Simulation summary

The (011) surface of Fe4CaSr3O12 (space group Amm2, #38) (top layer half a layer of O, then SrCaFe2O2, 4 O and Sr2Fe2O and, on the other side, top layer half a layer of O, then O) was studied in r2SCAN, where its γ_avg equals 1.09 J/m2 and its isotropic part of the mean tensile surface stress equals 0.8 N/m.

The (100) surface of CdNi4Pr (space group F-43m, #216) (top layer 2 Ni, then Pr and, on the other side, top layer Cd, then 2 Ni) was studied in r2SCAN, where its γ_avg equals 1.69 J/m2 and its isotropic part of the mean tensile surface stress equals 1.3 N/m.

Within r2SCAN, the (10-11) surface of AuScSi (space group P-6m2, #187) (top layer Si, then Sc and, on the other side, top layer Au, then Sc) is found to have a γ_avg of 1.54 J/m2 and an isotropic part of the mean tensile surface stress of 0.9 N/m.

Within r2SCAN+rVV10, the (10-1) surface of calcium diantimonide (space group P21/m, #11) (top layer Sb, then Sb and, on the other side, top layer Sb, then Ca) is found to have a γ_avg of 0.82 J/m2 and an isotropic part of the mean tensile surface stress of 0.3 N/m.

Within r2SCAN, the (001) surface of Ti5CN4 (space group Immm) (ending in half a plane of TiN over TiN, TiN and TiC and, on the other side, ending in half a plane of TiN over TiN and TiC) is found to have a γ_avg of 2.21 J/m2 and an isotropic part of the mean tensile surface stress of 1.9 N/m.

Within r2SCAN, the (100) surface of Mo2WNbB4 (space group Amm2, #38) (top layer NbB, then MoB and, on the other side, top layer MoB, then WB) is found to have a γ_avg of 3.45 J/m2 and an isotropic part of the mean tensile surface stress of 4.0 N/m.

Within r2SCAN, the (0001) surface of AlTi2N (space group R3m, #160) (top layer Ti, then N and, on the other side, top layer Al, then Ti and N) is found to have a γ_avg of 2.26 J/m2 and an isotropic part of the mean tensile surface stress of 1.3 N/m.

Within r2SCAN, the (10-10) surface of AlAuMg2 (space group P63/mmc, #194) (top layer 2 Al, then Mg2Au and, on the other side, top layer Mg2Au, then Mg2Au) is found to have a γ_avg of 1.19 J/m2 and an isotropic part of the mean tensile surface stress of 0.9 N/m.

The (10-11) surface of Sn4Ir (space group P3121, #152) (top layer Sn (out of 4 Sn), then Sn and, on the other side, top layer 3 Sn (out of 4 Sn), then Sn) was studied in r2SCAN, where its γ_avg equals 0.71 J/m2 and its isotropic part of the mean tensile surface stress equals 1.5 N/m.

The (001) surface of ZrMnGe (space group Pnma) (ending in half a plane of Mn over Mn and, on the other side, ending in half a plane of Mn over Ge) was studied in r2SCAN, where its γ_avg equals 1.98 J/m2 and its isotropic part of the mean tensile surface stress equals 1.2 N/m.

Within r2SCAN, the (10-11) surface of TaNbC2 (space group R-3m) (ending in Nb over C and, on the other side, ending in C over Ta) is found to have a γ_avg of 2.92 J/m2 and an isotropic part of the mean tensile surface stress of 0.2 N/m.

Within r2SCAN, the (33-1) surface of Zn3TeS2 (space group Cc, #9) (top layer Zn, then Zn2TeS2 and, on the other side, top layer Zn2TeS2, then Zn) is found to have a γ_avg of 0.42 J/m2 and an isotropic part of the mean tensile surface stress of 0.3 N/m.

Within r2SCAN+rVV10, the (100) surface of copper(I) azide (space group I41/amd, #141) (top layer N, then CuN and, on the other side, top layer CuN3, then N) is found to have a γ_avg of 0.24 J/m2 and an isotropic part of the mean tensile surface stress of 0.4 N/m.

Within r2SCAN, the (0001) surface of CePdTl (space group P-62m) (ending in Pd2Tl3 over Ce3Pd and, on the other side, ending in Ce3Pd over Pd2Tl3) is found to have a γ_avg of 1.11 J/m2 and an isotropic part of the mean tensile surface stress of 0.8 N/m.

Within r2SCAN, the (10-10) surface of Co7W (space group P-6m2, #187) (top layer 2 Co, then WCo and, on the other side, top layer 2 Co, then 2 Co and WCo) is found to have a γ_avg of 2.44 J/m2 and an isotropic part of the mean tensile surface stress of 1.9 N/m.

The (100) surface of Ca5MgIn4 (space group P4/mmm) (ending in 5 Ca over MgIn4 and, on the other side, ending in MgIn4 over 5 Ca) was studied in r2SCAN, where its γ_avg equals 0.87 J/m2 and its isotropic part of the mean tensile surface stress equals 0.5 N/m.

The (101) surface of Co2YGe2 (space group I4/mmm, #139) (top layer Y, then Co and, on the other side, top layer Co, then Ge) was studied in r2SCAN, where its γ_avg equals 1.85 J/m2 and its isotropic part of the mean tensile surface stress equals 0.2 N/m.

Within r2SCAN, the (10-10) surface of WC-type tungsten mononitride (top layer W, then N and, on the other side, top layer N, then W) is found to have a γ_avg of 1.54 J/m2 and an isotropic part of the mean tensile surface stress of 6.0 N/m.

The (100) surface of Ca6Al7O16 (space group I-43d) (ending in Al over Ca and, on the other side, ending in Ca over 2 O) was studied in r2SCAN, where its γ_avg equals 1.06 J/m2 and its isotropic part of the mean tensile surface stress equals -0.2 N/m.

Within r2SCAN, the (001) surface of WTi (space group Pmmn, #59) (top layer Ti, then Ti and, on the other side, top layer WTi, then W) is found to have a γ_avg of 2.49 J/m2 and an isotropic part of the mean tensile surface stress of 2.0 N/m.

Within r2SCAN, the (111) surface of Al18Ti2Mg3 (space group Fd-3m, #227) (top layer 3 Al, then Mg3Ti and, on the other side, top layer Mg, then 3 Al) is found to have a γ_avg of 1.20 J/m2 and an isotropic part of the mean tensile surface stress of 1.6 N/m.

Within r2SCAN, the (0001) surface of Ti2PtAuAl2 (space group P-6m2) (ending in Ti over PtAl and, on the other side, ending in AuAl over Ti) is found to have a γ_avg of 1.50 J/m2 and an isotropic part of the mean tensile surface stress of 1.2 N/m.

The (11-21) surface of CuScGe (space group P-62m, #189) (top layer 2 Ge, then 2 Sc and, on the other side, top layer CuGe, then Sc) was studied in r2SCAN, where its γ_avg equals 1.48 J/m2 and its isotropic part of the mean tensile surface stress equals 0.9 N/m.

Within r2SCAN, the (100) surface of half-Heusler AlLiSi (top layer half a layer of LiAl, then Si) is found to have a γ_avg of 1.43 J/m2 and an isotropic part of the mean tensile surface stress of 0.8 N/m.

The (001) surface of Ba2SrWO6 (space group I4/m) (ending in SrWO4 over O and, on the other side, ending in O over 2 Ba) was studied in r2SCAN, where its γ_avg equals 0.87 J/m2, its occupied surface-state energy referenced to the valence band top equals 0.48 eV and its isotropic part of the mean tensile surface stress equals 0.8 N/m.

The (101) surface of Pt4Zn3Al (space group I4/mmm) (ending in half a plane of Zn over Pt, Zn, Pt and Zn and, on the other side, ending in half a plane of Zn over Pt and Al) was studied in r2SCAN, where its γ_avg equals 1.81 J/m2 and its isotropic part of the mean tensile surface stress equals 2.9 N/m.

Within r2SCAN, the (001) surface of Cu3PSe3S (space group Cm, #8) (top layer half a layer of Cu, then 2 Se and, on the other side, top layer half a layer of Cu, then Se) is found to have a γ_avg of 0.42 J/m2 and an isotropic part of the mean tensile surface stress of 0.0 N/m.

Within r2SCAN, the (101) surface of GaInCu2S4 (space group I-4, #82) (top layer S, then In, S and Ga and, on the other side, top layer Cu, then S) is found to have a γ_avg of 0.55 J/m2 and an isotropic part of the mean tensile surface stress of -0.1 N/m.

The (010) surface of Cd4TeSe3 (space group Pmm2, #25) (top layer CdSe, then CdSe and CdTe and, on the other side, top layer CdSe, then CdTe) was studied in r2SCAN+rVV10, where its γ_avg equals 0.46 J/m2 and its isotropic part of the mean tensile surface stress equals 0.2 N/m.

Within r2SCAN, the (001) surface of PtSnTe (space group Pca21) (ending in Sn over Pt and, on the other side, ending in Te over Pt) is found to have a γ_avg of 0.89 J/m2 and an isotropic part of the mean tensile surface stress of -0.1 N/m.

Within r2SCAN, the (001) surface of BiGaPt2Zr2 (space group I-42d, #122) (top layer 2 Pt, then Zr2GaBi and, on the other side, top layer Zr2GaBi, then 2 Pt) is found to have a γ_avg of 1.90 J/m2 and an isotropic part of the mean tensile surface stress of 2.0 N/m.

Within r2SCAN, the (01-11) surface of Ti3La6S14 (space group P3, #143) (top layer LaS, then LaS and S and, on the other side, top layer La, then 2 S) is found to have a γ_avg of 0.59 J/m2 and an isotropic part of the mean tensile surface stress of 0.3 N/m.